Simulation summary

Compound & Space group & Case & Theory & Binding energy relative to the Fermi level [eV] & Core-level binding energy shift [eV] & Initial-state shift [eV] & BE shift due to core-hole screening [eV] \\
\hline
CrB-type ScSi & Cmcm & Si 2p core level, reference: silicon, in space group 227 & r2SCAN & 98.46 & -0.33 & 0.00 & -0.33 \\